Computed values

r²SCAN+rVV10 run on freestanding HfO2 membrane with (111) faces and 5 cation layers, derived from the cubic Fm-3m polymorph, 2 × (O → NH) per face per cell, cell area 44 Å² (remark: not checked against measurements; the film left that phase as it relaxed, and what it became depends on the search) finished: cation interlayer relaxation Δd_1,2 vs. bulk (counted from the surface inward, top and bottom averaged) = 0.3 %, cation interlayer relaxation Δd_2,3 vs. bulk (counted from the surface inward, top and bottom averaged) = 1.6 %
r²SCAN+rVV10 run on a free-standing (001) film of 7 cation layers cut from polar orthorhombic (Pca21) Hf0.5Zr0.5O2, polar axis c, Hf and Zr in alternate planes, bare, faces named by its polarization as cut (remark: this method missed its lab check; the film left that phase as it relaxed, and what it became depends on the search) finished: Δd_1,2/d_bulk (cation layers counted from the positive-polarization face) = 5.0 %, Δd_2,3/d_bulk (cation layers counted from the positive-polarization face) = 3.8 %, Δd_3,4/d_bulk (cation layers counted from the positive-polarization face) = 3.8 %, Δd_4,5/d_bulk (cation layers counted from the positive-polarization face) = 3.3 %, Δd_5,6/d_bulk (cation layers counted from the positive-polarization face) = 4.2 %